Simulation summary

We ran LDA on Cu2ZrP2 (P-3m1) and found that its density of states N(E) averaged over approximately EF ± 0.2 eV is 0.145 states/eV per atom. When LaIn2Ge2 (P-3m1) is calculated with PBEsol, the density of states N(E) averaged over approximately EF ± 0.2 eV is 0.419 states/eV per atom, the orientationally averaged unscreened plasma frequency is 3.595 eV, the basal-plane Drude plasma energy ħω_p is 4.257 eV, the intraband plasma energy for polarisation parallel to the c axis is 1.591 eV, the orientation-averaged ρλ product is 22.91 10⁻¹⁶ Ω m² and the ρλ perpendicular to the c-axis is 17.03 10⁻¹⁶ Ω m². When Pd2B (C2/m) is calculated with r2SCAN+rVV10, the density of states N(E) averaged over approximately EF ± 0.2 eV is 0.339 states/eV per atom. We ran HSEsol on Zr2CoIr3In2 (C222) (+3% (010) biaxial strain) and found that its density of states N(E) averaged over approximately EF ± 0.2 eV is 0.214 states/eV per atom, its spin polarisation near the Fermi level is 55.17 %, its highest spin moment of any atom is 1.758 μB, its total energy per atom referenced to zero strain is -102.0 meV atom⁻¹ and its average of the two in-plane principal stresses (tension taken as positive) is 1.095 GPa. We ran LDA on Zr5Ru (Cmmm) (on the lattice of Nb5Ru) and found that its density of states N(E) averaged over approximately EF ± 0.2 eV is 1.014 states/eV per atom. When Mn5SSe3Te (R3m) (on the lattice of Zn5SSe3Te) is calculated with PBEsol, the density of states N(E) averaged over approximately EF ± 0.2 eV is 0.721 states/eV per atom, the spin polarisation near the Fermi level is -24.17 % and the highest spin moment of any atom is 4.109 μB. When C38-type MnAlGe (+2% (110) biaxial strain) is calculated with HSE12, the density of states N(E) averaged over approximately EF ± 0.2 eV is 0.287 states/eV per atom, the spin polarisation near the Fermi level is -8.12 % and the highest spin moment of any atom is 4.193 μB. Experiment gives unstrained MnAlGe (Cu2Sb type, P4/nmm) an ordered moment of 1.7 μB (for Mn, M(I) site). We ran r2SCAN on In4HgSeTe2 (P2/m) and found that its density of states N(E) averaged over approximately EF ± 0.2 eV is 0.374 states/eV per atom. When BaSrPdAg (Amm2) (+1% (001) biaxial strain) is calculated with vdW-DF-cx, the density of states N(E) averaged over approximately EF ± 0.2 eV is 0.507 states/eV per atom, the mean magnitude of the group velocity on the Fermi surface is 5.023 10⁵ m/s, the total energy per atom referenced to zero strain is 1.135 meV atom⁻¹ and the average of the two in-plane principal stresses (tension taken as positive) is 0.623 GPa. We ran r2SCAN+rVV10 on SrCaRh4Sn4 (Cmmm) (+3% [001] uniaxial strain) and found that its density of states N(E) averaged over approximately EF ± 0.2 eV is 0.450 states/eV per atom. When Sr3ZnMg3Si2 (P-62m) is calculated with r2SCAN, the density of states N(E) averaged over approximately EF ± 0.2 eV is 0.715 states/eV per atom. When Ti3VCN3 (P4mm) is calculated with PBEsol, the density of states N(E) averaged over approximately EF ± 0.2 eV is 0.476 states/eV per atom, the shear modulus (VRH average) is 203.6 GPa, the Young's modulus E in the Hill approximation is 498.2 GPa, the c11 is 555.9 GPa, the c12 is 222.8 GPa and the c13 is 124.6 GPa. When SrFe2SiP (I4mm) is calculated with HSE06, the density of states N(E) averaged over approximately EF ± 0.2 eV is 0.271 states/eV per atom. When TaWN (P31m) is calculated with rSCAN, the density of states N(E) averaged over approximately EF ± 0.2 eV is 0.451 states/eV per atom. We ran PBEsol on PtPdGe4 (P4/mmm) and found that its density of states N(E) averaged over approximately EF ± 0.2 eV is 0.400 states/eV per atom. When ZrNiCuAl (F-43m) is calculated with AM05+SOC, the density of states N(E) averaged over approximately EF ± 0.2 eV is 0.449 states/eV per atom.